First-principles data

* monoclinic CsVCl6 (C2/m, No. 12): r²SCAN formation energy per atom -1.50 eV/atom
* Al3BN2Sb2 (Cm): LDA formation energy per atom -0.40 eV/atom
* rhombohedral Hg3ZnSe3Te (R3m, No. 160): HSE06 formation energy per atom -0.41 eV/atom
* RbScC2O6 (R-3): r²SCAN+D3(BJ) formation energy per atom -2.31 eV/atom
* monoclinic PtGeS2Se (C2/m, No. 12): rVV10 formation energy per atom -0.39 eV/atom
* hexagonal Ag2SbTe (P-6m2, No. 187): MACE-MPA-0 (machine-learned potential) formation energy per atom 0.03 eV/atom
* orthorhombic HgZnSe2 (Pmn2_1, No. 31): LDA (remark: doubtful: it includes the strain energy of another functional's geometry) formation energy per atom -0.42 eV/atom
* monoclinic Zn2Hg4TeSe5 (Cm, No. 8): r²SCAN formation energy per atom -0.41 eV/atom
* hexagonal HfPtGe (P6_3mc, No. 186): PBEsol formation energy per atom -0.92 eV/atom
* trigonal Hf3PtS3Se5 (P3m1, No. 156): r²SCAN (remark: doubtful: it includes the strain energy of another functional's geometry) formation energy per atom -1.34 eV/atom
* cubic Hf8CN (Fm-3m, No. 225): r²SCAN formation energy per atom -0.54 eV/atom
* orthorhombic BaCa2O3 (Immm, No. 71): MACE-MPA-0 (machine-learned potential) formation energy per atom -2.84 eV/atom
* monoclinic CdZn3S2Se2 (Pm, No. 6): HSE06 formation energy per atom -0.87 eV/atom
* hexagonal RbZnSb (P-6m2, No. 187): LDA formation energy per atom -0.38 eV/atom
* hexagonal InGaS3 (P6_3/mmc, No. 194): MACE-MPA-0 (machine-learned potential) formation energy per atom -0.51 eV/atom
* tetragonal Ca10CuAg (I4/mmm, No. 139): BEEF-vdW formation energy per atom -0.07 eV/atom